Calculated properties

Task: estimate the HSE06 hybrid DFT result for the rubidium silver cadmium selenide RbAgCdSe₂ (space group I4̄m2).
Answer: ΔEf -0.8 eV/atom

Task: estimate the DFT (PBEsol) result for ordered Hf₀.₅Ti₀.₅Ag (space group Pmm2) (3 + 3 superlattice).
Answer: ΔEf -0.1 eV/atom

Task: estimate the PET-OMAD-S (machine-learned potential) result for the barium calcium sulfide Ba₃Ca₃S₅ (space group Cm) (1 + 1 superlattice).
Answer: ΔEf -1.9 eV/atom

Task: estimate the r2SCAN meta-GGA result for MnCdSe2 (space group P-3m1) (1 + 1 superlattice).
Answer: ΔEf -0.7 eV/atom

Task: estimate the r2SCAN meta-GGA result for ordered MgCd₂Al₀.₅Ga₀.₅ (space group C2/m) (2 + 2 superlattice) (remark: doubtful: it includes the strain energy of another functional's geometry).
Answer: ΔEf 0.0 eV/atom

Task: estimate the DFT (PBEsol) result for the calcium copper bismuth antimonide Ca₂Cu₂BiSb (space group P4̄m2) (1 + 1 superlattice).
Answer: ΔEf -0.6 eV/atom

Q: What does r2SCAN meta-GGA give for intermetallic Co₂Al₂Ga (space group P3̄m1)?
A: The ΔEf is -0.3 eV/atom.

Q: What does r2SCAN meta-GGA give for Ti2In (space group Cmcm)?
A: The ΔEf is -0.2 eV/atom.

Q: What does RPA@r2SCAN give for Mo2RhCo (space group P4/mmm)?
A: The ΔEf is 0.0 eV/atom.

Q: What does PET-OMat-S (machine-learned potential) give for intermetallic La₂Ce₂Au₃Ga (space group Pmm2) (1 + 1 superlattice)?
A: The ΔEf is -0.7 eV/atom.

Task: estimate the r2SCAN meta-GGA result for the cerium zirconium sulfide CeZrS₄ (space group P4/nmm) (2 + 2 superlattice).
Answer: ΔEf -1.8 eV/atom

Task: estimate the r2SCAN+D3(BJ) result for ordered YSn₀.₅Ge₀.₅ (space group C2/m) (4 + 4 superlattice) (remark: doubtful: it includes the strain energy of another functional's geometry).
Answer: ΔEf -0.9 eV/atom

Q: What does TM give for ordered Hf₀.₅Ti₀.₅W₂N (space group P4mm) (1 + 1 superlattice) (remark: doubtful: it includes the strain energy of another functional's geometry)?
A: The ΔEf is -0.8 eV/atom.

Task: estimate the HSE06 hybrid DFT result for Rb2AgP (space group Cmcm).
Answer: ΔEf -0.3 eV/atom

Q: What does HSE06 hybrid DFT give for Cs2Cu2SSe (space group Amm2)?
A: The ΔEf is -0.9 eV/atom.

Q: What does MACE-MPA-0 (machine-learned potential) give for Zr4Ag (space group I4/mmm)?
A: The ΔEf is 0.0 eV/atom.